Task: estimate the r2SCAN result for Pt7Li (Fm-3m).
Answer: density of states within about 0.4 eV of the Fermi level 0.952 states/eV per atom